Simulation summary

formula & symmetry & case & theory & remark & result \\
\hline
triclinic RbB2F7 & P1 & - & HSE06 & - & calculated E_gap 10.58 eV \\
orthorhombic Rb2WMo2O10 & P212121 & - & r2SCAN & - & electronic contribution to the dielectric constant 3.39; lowest optical phonon frequency at Γ 35 cm^-1; maximum phonon frequency ω_max at Γ (with NAC) 996 cm^-1 \\
cubic MgPd2Al & Fm-3m & wavelength: 633, thickness: 10 & PBEsol, for the best-conducting or the mean polarisation & - & ħω_p of the lowest plasmon (most conductive polarisation or polarisation average) 15.87 eV \\
ilmenite-type NiMnO3 & - & - & r²SCAN+U & - & crystal density 5.67 g/cc; signed distance to the hull of all other phases (positive above) -43 meV per atom \\
BaSn2S5 & Pccn & - & an independent-particle absorption spectrum (r²SCAN+rVV10, shifted to HSE06's gap) & - & birefringence at 589 nm 0.116; n(589 nm) 2.72; calculated energy of the absorption threshold above the fundamental gap 0.25 eV \\
Ba7PbCl16 & Fm-3m & - & PBEsol & - & formation energy from the elements -2.47 eV/atom \\
hexagonal Li2Sm2CuAs3 & P63mc & - & r2SCAN & 4f moments left out & magnetic moment per atom 0.00 μB per atom \\
Na2CaOsH6 & R-3 & - & r2SCAN & - & formation energy from the elements -0.37 eV/atom \\